formula, case, theory, remark, result
"Si0.5Ge0.5(100)-(2×1) with one H on each dimer atom, then O added at 6.5 per nm²", "recoil ejection of SiH from the surface, outward momentum normal to the surface imparted to the entire SiH moiety, attached via 3 Si–O bonds with its Si lying 1.21 Å beneath the topmost atom, 1.22 nm² simulation cell, 0 K", r2SCAN, Bader's method divides the host's own bonds unreliably, initial Bader charge of the Si recoil atom 3.07 e
"4H-SiC(0001), with one H on each top Si atom", "recoil ejection of SiH from the surface, kick 25° from the outward normal at a random open azimuth to the group SiH as a whole, which has 3 Si-C bonds to the surface and whose Si lies 1.49 Å below the highest atom, 0.98 nm² cell at 0 K", r2SCAN, Bader's method divides the host's own bonds unreliably, initial Bader charge of the Si recoil atom 2.69 e; mean partial charge from Bader analysis on the carbon attached to it before momentum transfer -2.73 e